First-principles data

gaseous SbS, name: antimony monosulfide / ωB97M-V without VV10//ωB97X-D3(BJ) (remark: not checked against measurements) / mean static electronic polarizability ⟨α⟩: 9.49 Å^3
gaseous Ti(allyl)Cl3, name: (allyl)trichlorotitanium / ωB97M-V without VV10//ωB97X-D3(BJ) (remark: not checked against measurements) / mean static electronic polarizability ⟨α⟩: 17.4 Å^3
gaseous SnClBr3, name: tribromochlorotin / ωB97M-V without VV10//ωB97X-D3(BJ) (remark: not checked against measurements) / mean static electronic polarizability ⟨α⟩: 17.5 Å^3
gaseous Ge(allyl)Cl3, name: (allyl)trichlorogermane / ωB97M-V without VV10//ωB97X-D3(BJ) (remark: not checked against measurements) / mean static electronic polarizability ⟨α⟩: 16.2 Å^3
gaseous NiCl2(SMe2), name: dichloro(dimethyl sulfide)nickel / ωB97M-V without VV10//ωB97X-D3(BJ) (remark: not checked against measurements) / mean static electronic polarizability ⟨α⟩: 15.2 Å^3
gaseous GeCl3Br, name: bromotrichlorogermane / ωB97M-V without VV10//ωB97X-D3(BJ) (remark: not checked against measurements) / mean static electronic polarizability ⟨α⟩: 13.7 Å^3
gaseous NbF3, name: niobium trifluoride / ωB97M-V without VV10//ωB97X-D3(BJ) (remark: not checked against measurements; a ground state's spin is unsure) / mean static electronic polarizability ⟨α⟩: 5.96 Å^3
gaseous MoO2Cl2(SMe2), name: dichloro(dimethyl sulfide)dioxomolybdenum / ωB97M-V without VV10//ωB97X-D3(BJ) (remark: not checked against measurements) / mean static electronic polarizability ⟨α⟩: 18.4 Å^3
gaseous WO3, name: tungsten trioxide / ωB97M-V without VV10//ωB97X-D3(BJ) (remark: not checked against measurements) / mean static electronic polarizability ⟨α⟩: 6.61 Å^3
gaseous Mo(EtCp)2H2, name: bis(ethylcyclopentadienyl)dihydridomolybdenum / ωB97M-V without VV10//ωB97X-D3(BJ) (remark: not checked against measurements) / mean static electronic polarizability ⟨α⟩: 27.9 Å^3
gaseous IrH(PF3), name: hydrido(trifluorophosphine)iridium / ωB97M-V without VV10//ωB97X-D3(BJ) (remark: not checked against measurements) / mean static electronic polarizability ⟨α⟩: 9.69 Å^3
gaseous WHF, name: fluorohydridotungsten / ωB97M-V without VV10//ωB97X-D3(BJ) (remark: not checked against measurements) / mean static electronic polarizability ⟨α⟩: 7.49 Å^3